Simulation summary

Calculations on trigonal F6Rb2Rh in #164 with DFT (r2SCAN) yield a magnetic moment of 0.00 μB per atom. Calculations on tetragonal AgLiTe in #139 with hybrid DFT (HSE06) yield a calculated least direct gap of 2.71 eV. With r²SCAN+rVV10, we obtain for trigonal O6V2W in #162 a magnetic moment of 0.44 μB per atom. With DFT (r2SCAN), we obtain for hexagonal C6GdRh in #189 a density of 5.84 g/cm³, an energy above competing phases of 54 meV/atom, a cohesive energy of 7.04 eV/atom and a states at Fermi level of 0.16 per eV per atom. With DFT (r2SCAN), we obtain for KLi2TaO4 in Ama2 a formation energy of -2.60 eV per atom. With r²SCAN+U, we obtain for monoclinic CoO5Si2 in #4 a calculated least direct gap of 3.98 eV. With DFT (r2SCAN), we obtain for tetragonal B3MoSc in #141 a magnetic moment of 0.00 μB per atom. With hybrid DFT (HSE06), we obtain for FeSc4Al3O12 in P-6m2 a largest atomic moment of 3.81 μB and a magnetisation of 0.00 T. Calculations on orthorhombic CaF6Zn2 in #41 with DFT (r2SCAN) yield a volume of 12.1 Å³ per atom. Calculations on hexagonal BHf5Si3 in #193 with r²SCAN+rVV10 yield a formation energy of -0.83 eV per atom. Calculations on cubic Ir3Mo in #221 with DFT-PBE yield a shear modulus of 213 GPa and a Young's modulus of 526 GPa. Calculations on rhombohedral HfHgSe2 in #166 with hybrid DFT (HSE06) (remark: relaxed again to a c axis 10% longer than its try's) yield a bulk modulus in HSE06 of 14 GPa, a shear modulus in HSE06 of 10 GPa and a Young's modulus in HSE06 of 25 GPa. Calculations on G-phase Ge7Ni16Ti6 with DFT (r2SCAN) yield a magnetic moment of 0.00 μB per atom. Calculations on rhombohedral F3Na3O3Te in #146 with hybrid DFT (HSE06) yield a calculated least direct gap of 4.63 eV. With DFT (r2SCAN), we obtain for tetragonal GeMoSi in #129 a calculated band gap of 0.00 eV. Calculations on orthorhombic CdCsSe3Y in #63 with HSEsol yield a magnetic moment of 0.00 μB per atom. With DFT (r2SCAN), we obtain for triclinic BC2ClSr in #1 a shear modulus of 41 GPa and a Young's modulus of 97 GPa. Calculations on tetragonal Ba2H5Ir in #107 with DFT-PBE yield a volume of 16.5 Å³ per atom. Calculations on monoclinic As2S3 in #8 with r²SCAN+rVV10 yield a magnetic moment of 0.00 μB per atom. With DFT-PBE, we obtain for orthorhombic Ga5Lu4Os3 in #38 a volume of 17.9 Å³ per atom. With PBE+U linear response, we obtain for orthorhombic MnNa2Se2 in #72 (transition: Néel) a Curie-Weiss temperature by linear response of -652 K, a magnon bandwidth by linear response of 66 meV and a magnon speed by linear response of 29.9 km/s. With G0W0@r²SCAN, we obtain for RbCl in Pm-3m a calculated excess of the least direct gap over the band gap by G0W0, before the exciton of 0.09 eV. With DFT-PBE, we obtain for orthorhombic Cl3La2N in #72 a volume of 25.1 Å³ per atom. Calculations on B2 MgY in #221 with DFT-PBE yield a shear modulus of 21 GPa and a Young's modulus of 54 GPa. When it is measured, the shear modulus is 26.8 GPa (Voigt average from measured stiffnesses).